{"compound": "tetragonal Sc4MoSi3", "space_group": "I4/mcm", "method": "DFT (r2SCAN)", "small-sphere absorption in water over the 400–700 nm range [μm²/μm³]": 14, "small-sphere absorption in water over the 700–1350 nm range [μm²/μm³]": 6.6}
{"compound": "tetragonal CeOs2Si2", "space_group": "I4/mmm", "method": "DFT (r2SCAN)", "small-sphere absorption in water over the 400–700 nm range [μm²/μm³]": 16, "small-sphere absorption in water over the 700–1350 nm range [μm²/μm³]": 6.1}
{"compound": "rhombohedral PtAu", "space_group": "R-3m", "method": "DFT (r2SCAN)", "small-sphere absorption in water over the 400–700 nm range [μm²/μm³]": 18, "small-sphere absorption in water over the 700–1350 nm range [μm²/μm³]": 3.0}
{"compound": "Y2Zn4GaAl3", "space_group": "P-4m2", "method": "DFT (r2SCAN)", "small-sphere absorption in water over the 400–700 nm range [μm²/μm³]": 11, "small-sphere absorption in water over the 700–1350 nm range [μm²/μm³]": 4.7}
{"compound": "hexagonal CaNiAsH2", "space_group": "P63/mmc", "method": "DFT (r2SCAN)", "small-sphere absorption in water over the 400–700 nm range [μm²/μm³]": 22, "small-sphere absorption in water over the 700–1350 nm range [μm²/μm³]": 12}
{"compound": "SrVP", "space_group": "P4/nmm", "method": "r2SCAN+rVV10", "small-sphere absorption in water over the 400–700 nm range [μm²/μm³]": 20, "small-sphere absorption in water over the 700–1350 nm range [μm²/μm³]": 9.1}
{"compound": "Y2RhIrGa4", "space_group": "Amm2", "method": "DFT (r2SCAN)", "small-sphere absorption in water over the 400–700 nm range [μm²/μm³]": 19, "small-sphere absorption in water over the 700–1350 nm range [μm²/μm³]": 6.3}
{"compound": "cubic Sr2NiRuO6", "space_group": "Fm-3m", "method": "r2SCAN+U", "small-sphere absorption in water over the 400–700 nm range [μm²/μm³]": 19, "small-sphere absorption in water over the 700–1350 nm range [μm²/μm³]": 1.6}
{"compound": "tetragonal CoZn", "space_group": "P4/nmm", "method": "DFT (r2SCAN)", "small-sphere absorption in water over the 400–700 nm range [μm²/μm³]": 16, "small-sphere absorption in water over the 700–1350 nm range [μm²/μm³]": 4.6}
{"compound": "Heusler YCu2In", "space_group": "Fm-3m", "method": "DFT (r2SCAN)", "small-sphere absorption in water over the 400–700 nm range [μm²/μm³]": 17, "small-sphere absorption in water over the 700–1350 nm range [μm²/μm³]": 6.8}
{"compound": "La2Ir3AgSb4", "space_group": "P-4m2", "method": "DFT (r2SCAN)", "small-sphere absorption in water over the 400–700 nm range [μm²/μm³]": 16, "small-sphere absorption in water over the 700–1350 nm range [μm²/μm³]": 8.7}
{"compound": "monoclinic Y5BiS4", "space_group": "C2/m", "method": "DFT (r2SCAN)", "small-sphere absorption in water over the 400–700 nm range [μm²/μm³]": 30, "small-sphere absorption in water over the 700–1350 nm range [μm²/μm³]": 12}
{"compound": "orthorhombic Mg3Pd2Al9", "space_group": "Immm", "method": "DFT (r2SCAN)", "small-sphere absorption in water over the 400–700 nm range [μm²/μm³]": 8.1, "small-sphere absorption in water over the 700–1350 nm range [μm²/μm³]": 3.3}
{"compound": "Er3Pt4", "space_group": "R-3", "method": "DFT (r2SCAN)", "small-sphere absorption in water over the 400–700 nm range [μm²/μm³]": 16, "small-sphere absorption in water over the 700–1350 nm range [μm²/μm³]": 4.7}
{"compound": "tetragonal ordered Mg0.5Zn0.5Au", "space_group": "P4/mmm", "method": "DFT (r2SCAN)", "small-sphere absorption in water over the 400–700 nm range [μm²/μm³]": 8.7, "small-sphere absorption in water over the 700–1350 nm range [μm²/μm³]": 2.9}
{"compound": "tetragonal SrPdGeSi2", "space_group": "I4mm", "method": "DFT (r2SCAN)", "small-sphere absorption in water over the 400–700 nm range [μm²/μm³]": 14, "small-sphere absorption in water over the 700–1350 nm range [μm²/μm³]": 5.7}